{"compound": "TaMo3CN", "space_group": "#8", "method": "PET-OMat-S (machine-learned potential)", "cell volume per atom [Å³/atom]": 12.6}
{"compound": "LiZrIrGe", "space_group": "#216", "method": "PET-MAD-S 1.6 (machine-learned potential)", "cell volume per atom [Å³/atom]": 15.5}
{"compound": "Ge6SiC", "space_group": "#160", "system": "uniaxially strained by +1% along [0001]", "method": "DFT (LDA)", "density of states within about 0.2 eV of the Fermi energy [states/eV per atom]": 0.064, "elastic strain energy [meV atom⁻¹]": 1.129, "axial stress under uniaxial loading (tensile positive) [GPa]": 1.911}
{"compound": "InGa2B2As5", "space_group": "#160", "method": "DFT (r2SCAN)", "remark": "without LO-TO splitting", "maximum zone-center phonon frequency (no LO-TO splitting) [cm-1]": 626}
{"compound": "Pd2In3", "space_group": "#164", "method": "DFT (PBEsol)", "density of states within about 0.2 eV of the Fermi energy [states/eV per atom]": 0.297, "orientationally averaged unscreened plasma frequency [eV]": 5.645, "intraband plasma frequency ω_p (E ∥ ab) [eV]": 6.032, "bare c-axis plasma frequency ω_p,c [eV]": 4.776, "orientation-averaged ρλ product [10⁻¹⁶ Ω m²]": 14.70, "bulk resistivity × MFP, basal plane [10⁻¹⁶ Ω m²]": 13.21}
{"compound": "CdHgZn6Se8", "space_group": "#156", "method": "Stillinger-Weber (force field)", "remark": "without LO-TO splitting", "maximum zone-center phonon frequency (no LO-TO splitting) [cm-1]": 331}
{"compound": "Nb2TaMo", "space_group": "#35", "method": "hybrid DFT (HSE06)", "remark": "doubtful: it includes the strain energy of another functional's geometry", "enthalpy of formation [eV per atom]": -0.05}
{"compound": "Li3BiS4", "space_group": "#121", "method": "PET-OMAD-S (machine-learned potential)", "bulk modulus K [GPa]": 31}
{"compound": "VSi", "space_group": "#198", "method": "HSE12s", "density of states within about 0.2 eV of the Fermi energy [states/eV per atom]": 0.304}
{"compound": "Sr2MgSe3", "space_group": "Immm", "system": "on the lattice of Ca2MgSe3", "method": "revM06", "lowest photon energy hν with α ≥ 10 μm⁻¹ [eV]": 5.337, "589 nm reflectivity [%]": 13.79, "real refractive index (589 nm)": 2.182, "k at 589 nm": 0.000, "real refractive index (193 nm)": 3.045, "k at 193 nm": 1.082}
{"compound": "Cs2Sr2PBi", "space_group": "#99", "system": "+3% equibiaxial strain in (100)", "method": "DFT (PBEsol)", "cell volume per atom [Å³/atom]": 44.7}
{"compound": "KCu3Se2", "space_group": "#164", "method": "DFT (r2SCAN)", "calculated minimum direct energy gap [eV]": 1.619}
{"compound": "Li2MgBr4", "space_group": "#65", "system": "+0.75% shear, axes [100] and [001]", "method": "DFT (r2SCAN)", "remark": "without LO-TO splitting", "maximum zone-center phonon frequency (no LO-TO splitting) [cm-1]": 339}
{"compound": "Mg3Cu2Ag3", "space_group": "#189", "method": "OFR2", "remark": "doubtful: it includes the strain energy of another functional's geometry", "enthalpy of formation [eV per atom]": -0.07}
{"compound": "VSi2", "space_group": "#63", "system": "same cell size and shape as TiSi2", "method": "r²SCAN+rVV10", "calculated band gap E_g [eV]": 0.00, "experiment": "unstrained VSi2 (P6222): band gap = 0 eV (a metal, no gap)"}
{"compound": "TaW2B6", "space_group": "R-3m", "method": "HISS", "lowest zone-centre optic mode frequency (negative when imaginary) [cm-1]": 105.0}